## AlHf$_2$O$_5$ [Cmcm]
MACE-MPA-0 (machine-learned potential) results
volume: 13 Å³/atom

## ZrAuSb [Pnma]
GGA-PBEsol results
volume: 21 Å³/atom

## Ag8Sn [I4/mmm]
PET-OMat-S (machine-learned potential) results
formation energy: 0.0 eV/atom

## AlCr$_8$ [C2/m]
r²SCAN results
remark: doubtful: the reference from which the result counts may be unsound
formation energy: 0.2 eV/atom

## K4Ta3NbO12 [Im-3m]
HSE results
calculated smallest direct gap: 3.353 eV

## CrVN [P-31m]
mBEEF results
remark: doubtful: it includes the strain energy of another functional's geometry
formation energy: -0.5 eV/atom

## PbHgBeSe$_4$ [Aem2]
DFT-LDA results
remark: doubtful: it includes the strain energy of another functional's geometry
energy relative to the I-4 order: 29.11 meV/atom

## Ga4AsTe3 [Cmmm]
HSE results
remark: doubtful: it includes the strain energy of another functional's geometry
formation energy: -0.2 eV/atom